{"compound": "Rb₂AgInBr₆", "space_group": "P2₁/c, #14", "method": "r2SCAN+rVV10", "E_hull [meV/atom]": 0.0, "atomisation energy per atom [eV atom⁻¹]": 2.96, "theoretical density [g cm⁻³]": 4.60}
{"compound": "C₈H₁₅FN₆O₄S", "space_group": "P1̄, #2", "method": "r2SCAN+rVV10", "electron effective mass for density of states calculations [m₀]": 7.0, "conduction-band effective DOS at 300 K [cm^-3]": 4.6e+20, "energy separation to the next conduction band [eV]": 0.25, "valence-band hole effective mass [m₀]": 13, "hole DOS mass mdh [m₀]": 11, "effective valence band density of states (300 K) [cm^-3]": 9.3e+20}
{"compound": "Mg2Pd6Au", "space_group": "P42/mnm", "method": "r2SCAN meta-GGA", "unscreened Drude plasma energy [eV]": 3.78, "lowest unscreened intraband plasma energy over electric-field directions [eV]": 2.76, "localised surface plasmon Q factor (−ε1/ε2) for 633 nm light": 0.39, "total solar absorptance of an opaque surface [%]": 37, "visible light transmittance of a 10 nm film [%]": 26, "hyperbolic bandwidth [eV]": 0.00}
{"compound": "Y₃GeS₂", "space_group": "P3̄m1, #164", "method": "r2SCAN meta-GGA", "abs(CQ) for S [MHz]": 2.09, "S NQR frequency ν_NQR (highest line) [MHz]": 1.04}
{"compound": "ZrTa₅", "space_group": "Cmmm, #65", "method": "r2SCAN meta-GGA", "interband ε2 at 0.5 eV": 110, "interband ε2 at 0.75 eV": 50, "interband ε2 at 1 eV": 22, "interband ε2 at 1.25 eV": 14, "interband ε2 at 1.5 eV": 10, "interband ε2 at 2 eV": 6.7}
{"compound": "LaMg₁₁Ag", "space_group": "C2/m, #12", "method": "r2SCAN meta-GGA", "average atomic basin volume of lanthanum from Bader analysis [Å³]": 29.7, "average atomic basin volume of magnesium from Bader analysis [Å³]": 15.8, "average atomic basin volume of silver from Bader analysis [Å³]": 63.7}
{"compound": "NaPd₂S₃", "space_group": "P3̄m1, #164", "method": "r2SCAN meta-GGA", "formation energy per atom [eV atom⁻¹]": -0.64}
{"compound": "LaNiZn2Al", "space_group": "Imm2", "method": "r2SCAN meta-GGA", "5d-projected local density of states at the Fermi level per eV per lanthanum atom": 1.16, "4f-projected local density of states at the Fermi level per eV per lanthanum atom": 0.12, "3d-projected local density of states at the Fermi level per eV per nickel atom": 0.69, "3d-projected local density of states at the Fermi level per eV per zinc atom": 0.015, "3p-projected local density of states at the Fermi level per eV per aluminum atom": 0.77}
{"compound": "Hf₉Mo₄Fe", "space_group": "P6₃/mmc, #194", "method": "r2SCAN meta-GGA", "mean net atomic charge of Hf from Bader analysis [e]": 0.83, "mean net atomic charge of Mo from Bader analysis [e]": -1.28, "mean net atomic charge of Fe from Bader analysis [e]": -2.32}
{"compound": "C₉H₁₉B₁₀N", "space_group": "P1̄, #2", "method": "r2SCAN+rVV10", "E(VB) − E(VB−1) [eV]": 0.01}
{"compound": "Cu2Au4Zn", "space_group": "I4/mmm", "method": "r2SCAN meta-GGA", "unscreened Drude plasma energy [eV]": 6.77, "lowest unscreened intraband plasma energy over electric-field directions [eV]": 6.00, "localised surface plasmon Q factor (−ε1/ε2) for 633 nm light": 1.5, "total solar absorptance of an opaque surface [%]": 22, "visible light transmittance of a 10 nm film [%]": 37, "hyperbolic bandwidth [eV]": 0.00}
{"compound": "Li₃Cu₄SnO₈", "space_group": "C2/m, #12", "method": "HSE06 hybrid DFT", "calculated bandgap energy [eV]": 0.00}
{"compound": "K₂Co₃F₈", "space_group": "C2/m, #12", "method": "r2SCAN+U", "average atomic basin volume of potassium from Bader analysis [Å³]": 19.8, "average atomic basin volume of cobalt from Bader analysis [Å³]": 9.6, "average atomic basin volume of fluorine from Bader analysis [Å³]": 15.3}
{"compound": "V₄SbS₈", "space_group": "F4̄3m, #216", "method": "r2SCAN meta-GGA", "formation energy per atom [eV atom⁻¹]": -0.95}
{"compound": "CaGd2O4", "space_group": "Pnma", "method": "r2SCAN meta-GGA", "C44 [GPa]": 65.3, "C55 [GPa]": 58.4, "C66 [GPa]": 47.7}
{"compound": "La₂Pt₄CuP₃", "space_group": "P4̄m2, #115", "method": "r2SCAN meta-GGA", "closest Pt–P contact distance [angstrom]": 2.37, "closest Pt–Cu contact distance [angstrom]": 2.46, "closest La–Cu contact distance [angstrom]": 3.22}
{"compound": "La₅Y₂In₄", "space_group": "P2/m, #10", "method": "r2SCAN meta-GGA", "shear modulus G [GPa]": 22.5, "Young's modulus [GPa]": 57.7, "Poisson coefficient": 0.28, "theoretical density [g cm⁻³]": 6.52, "hydrostatic bulk modulus [GPa]": 43.6, "universal anisotropic index": 0.39}
{"compound": "Nb₆VMo", "space_group": "I4/mmm, #139", "method": "r2SCAN meta-GGA", "hyperbolic bandwidth [eV]": 0.00, "average interband ε₂ between 800 and 2500 nm": 48}
{"compound": "SrMn₆O₁₁", "space_group": "Cmc2₁, #36", "method": "r2SCAN+U", "average volume per atom [Å3/atom]": 10.6}
{"compound": "YF₃", "space_group": "P6₃cm, #185", "method": "r2SCAN meta-GGA", "electron effective mass in the ab plane [m₀]": 13, "electron mass parallel to the c-axis [m₀]": 4.1}
{"compound": "SrAu", "space_group": "P2₁/m, #11", "method": "r2SCAN meta-GGA", "resistivity–mean free path product along the worst axis [×10⁻¹⁶ Ω m²]": 41.4}
{"compound": "Ni₄InSb₁₂", "space_group": "Im3̄, #204", "method": "r2SCAN meta-GGA", "EFG asymmetry (Sb)": 0.72, "abs(CQ) for Sb [MHz]": 135, "Sb NQR frequency ν_NQR (highest line) [MHz]": 37.4}
{"compound": "BaMnS3", "space_group": "Pnma", "method": "r2SCAN meta-GGA", "C44 [GPa]": 26.0, "C55 [GPa]": 19.9, "C66 [GPa]": 6.3}
{"compound": "Ni₄IrZn₃", "space_group": "Pmma, #51", "method": "r2SCAN meta-GGA", "formation energy per atom [eV atom⁻¹]": -0.15}
{"compound": "La₂PuO₆", "space_group": "Immm, #71", "method": "r2SCAN meta-GGA", "mh* (∥ c) [m₀]": 4.3, "mh* (∥ b) [m₀]": 5.0, "hole effective mass along [100] [m₀]": 7.1}
{"compound": "Nb₂MoMn", "space_group": "Pmma, #51", "method": "r2SCAN meta-GGA", "mean net atomic charge of Nb from Bader analysis [e]": 0.55, "mean net atomic charge of Mo from Bader analysis [e]": -0.65, "mean net atomic charge of Mn from Bader analysis [e]": -0.46}
{"compound": "CsScBr₄", "space_group": "C2/c, #15", "method": "r2SCAN+rVV10", "E_hull [meV/atom]": 73, "atomisation energy per atom [eV atom⁻¹]": 3.80, "theoretical density [g cm⁻³]": 3.80}
{"compound": "CaBi₂RuO₆", "space_group": "C2, #5", "method": "r2SCAN meta-GGA", "energy offset ΔE to the next same-spin valence band [eV]": 0.39}
{"compound": "ZrMnPt6", "space_group": "P4/mmm", "method": "r2SCAN meta-GGA", "interband ε2 at 0.5 eV": 32, "interband ε2 at 0.75 eV": 32, "interband ε2 at 1 eV": 28, "interband ε2 at 1.25 eV": 28, "interband ε2 at 1.5 eV": 27, "interband ε2 at 2 eV": 34}
{"compound": "Zr₂CoP", "space_group": "P2₁/m, #11", "method": "r2SCAN meta-GGA", "mean net atomic charge of Zr from Bader analysis [e]": 1.48, "mean net atomic charge of Co from Bader analysis [e]": -1.33, "mean net atomic charge of P from Bader analysis [e]": -1.64}
{"compound": "Ca₂LaAg₃", "space_group": "Cmmm, #65", "method": "r2SCAN meta-GGA", "hyperbolic bandwidth [eV]": 0.00, "average interband ε₂ between 800 and 2500 nm": 25}
{"compound": "La₂MgNi₃P₄", "space_group": "P4̄m2, #115", "method": "r2SCAN meta-GGA", "ωp [eV]": 2.70, "rms Fermi velocity ⟨v_F²⟩^(1/2) [×10⁵ m/s]": 3.94, "product of resistivity and mean free path [×10⁻¹⁶ Ω m²]": 28.7, "ωp,min [eV]": 2.40, "largest principal plasma frequency [eV]": 2.83, "ρ0λ along the best axis [×10⁻¹⁶ Ω m²]": 26.9}